{"compound": "surface reaction SiH₃OCH₃(a) → SiH₂OCH₃(a) + H(a) on the Si termination of HfSi(210) (unit cell axes b < c < a)", "method": "r²SCAN+rVV10//rev-vdW-DF2", "remark": "the same calculation in rev-vdW-DF2 missed its lab check", "barrier height from the adsorbed reactant to the transition state [eV]": 0.19, "apparent activation energy relative to the gas-phase reactant [eV]": -1.60}
{"compound": "reaction Ru(acac)2(CO)2* + O* → Ru(CH3C(O)CHC(CH2)O)(acac)(CO)2* + OH* on Ru(0001) precovered with 5.0 O per nm²", "system": "1.59 nm² cell, acac: acetylacetonate", "method": "harmonic transition-state theory on RPBE//rev-vdW-DF2", "remark": "may be too fast, as any rise to the separated fragments isn't counted", "base-10 logarithm of the per-site forward rate constant in s⁻¹ at 200 °C and unit coverages": 5.4, "base-10 logarithm of the per-site forward rate constant in s⁻¹ at 300 °C and unit coverages": 6.7, "base-10 logarithm of the per-site forward rate constant in s⁻¹ at 400 °C and unit coverages": 7.7}
{"compound": "otherwise bare amorphous InGaZnO₄ slab carrying 6.0 adsorbed HCl per nm²", "system": "removal of one surface atom as ZnCl2(g), 1.16 nm² slab cell", "method": "rev-vdW-DF2//r²SCAN+rVV10", "remark": "not checked against measurements; a rebuilt layer, which a real surface needn't reach; an upper bound; one patch of a glass that a learned potential made", "removal energy at the easiest site found, with any ligands taken from the surface [eV]": 2.08}
{"compound": "gas-phase reaction Hf(CH3)2Cp2 + Si(NH2)4 → Hf(CH3)2(NH2)Cp + Si(NH2)3(cyclo[CHCHCHCHCH])", "system": "second reactant: a molecular model of an amino group; surface modeled: silicon nitride", "method": "ωB97M-V//ωB97X-D3(BJ)", "remark": "not checked against measurements", "enthalpy change of the reaction at 298 K [kJ/mol]": 140.6, "Gibbs free energy change for the reaction at 100 °C and 1 bar [kJ/mol]": 115.1, "Gibbs free energy change for the reaction at 200 °C and 1 bar [kJ/mol]": 108.8, "Gibbs free energy change for the reaction at 300 °C and 1 bar [kJ/mol]": 102.4, "Gibbs free energy change for the reaction at 400 °C and 1 bar [kJ/mol]": 96.0}
{"compound": "Al(CH3)2Cp adsorbed on Al/Ru-terminated RuAl(110)", "method": "RPBE//rev-vdW-DF2", "remark": "the same calculation in rev-vdW-DF2 missed its lab check; an adsorbate's ring lies on the surface, and has nearly left its metal; some starts fell apart, so it may be short-lived", "formation energy (against Al(CH3)2Cp(g)) [eV]": -1.01, "formation energy w.r.t. Al(s) + CH₄(g) + H₂(g) [eV]": 6.80}
{"compound": "amorphous In-Zn oxide (In:Zn = 1:1)", "system": "In atom (bonded to 6 O; 2.70 Å from the defect) at interstitial H (charge +1; as a hydroxyl; nearest metals Zn at 2.2 Å, In at 2.6 Å, In at 2.7 Å, In at 2.7 Å and In at 2.9 Å)", "method": "r²SCAN", "remark": "not checked against measurements; a learned potential made the glass; without the cell's charged background, about 0.2 eV higher per unit of positive charge; with the core hole its sign may differ", "initial-state chemical shift of the In 1s binding energy from its mean in the defect-free film [eV]": 0.06, "initial-state ΔBE(In 1s) vs. the same atom without the defect [eV]": 0.13}
{"compound": "reaction HCl* → Cl* + H* on Al/Cu-terminated η2-CuAl(001) (axes b < c < a)", "method": "rev-vdW-DF2", "remark": "this method missed its lab check", "barrier height from the adsorbed reactant to the transition state [eV]": 0.04, "apparent activation energy relative to the gas-phase reactant [eV]": -0.29}
{"compound": "HfSiO4", "space_group": "I41/amd", "system": "F on O's site, net spin 0 μB at charge +1 and 1 μB at charge 0", "method": "HISS", "remark": "one charge is never the lowest (negative U); such values missed their lab check", "vertical photoionization energy for electron emission from charge state 0 [eV]": 4.66, "vertical emission energy for radiative hole capture at charge state 0 [eV]": 3.55}
{"compound": "clean AlN(101̄0)", "system": "etch step *AlCl + Cl2(g) → *AlCl-Cl + Cl (on 1 Al), where Cl is shared with Al (Cl2 splitting its Cl-Cl bond; once the site has reacted with 1 Cl2), A_cell = 0.93 nm²", "method": "HSE06-D3(BJ)//r²SCAN+rVV10", "calculated HOMO–LUMO gap of the thin slab before the step, including surface states [eV]": 3.67, "vacuum-referenced highest occupied eigenvalue of the slab prior to the step [eV]": -6.66, "E_LUMO − E_vac of the slab before reaction [eV]": -2.98}
{"compound": "dissociation of SiH₃CH₃* into SiH₂CH₃* and H* on Si-terminated hexagonal MoSi₂(101̄1)", "method": "RPBE//rev-vdW-DF2", "remark": "not checked against measurements", "ΔE of reaction with adsorbates at infinite separation [eV]": -0.71}
{"compound": "interstitial H near the Ge(001)/HfO₂ interface", "system": "0.2 Å into the Ge from interface 1, the upper (001) face of Ge against HfO2, bonded to 1 O at charge +1, bonded to 1 O at charge -1", "method": "TASK", "remark": "one site in one model; one charge is only metastable; includes a wider rearrangement of the stack; the H stays a proton, with its electrons on the stack's own atoms; the same calculation in HSE06 missed its lab check", "Fermi energy relative to the Ge VBM at which charge states +1 and -1 are equally stable [eV]": 1.13}
{"compound": "amorphous In-Ga oxide (In:Ga = 1:2)", "system": "In atom (bonded to 7 O at 2.08 to 2.62 Å), defect-free, quenched sample 7", "method": "HSE06 on r²SCAN geometries", "remark": "such values missed their lab check, which had only other elements; a learned potential made the glass", "¹¹⁵In nuclear quadrupole coupling constant (C_Q) [MHz]": -274}